With r2SCAN meta-GGA, we obtain for orthorhombic TiPd2Pt5 [Pbam] a mean Bader basin volume (Ti) of 8.8 Å³, a mean Bader basin volume (Pd) of 14.3 Å³ and a mean Bader basin volume (Pt) of 16.7 Å³.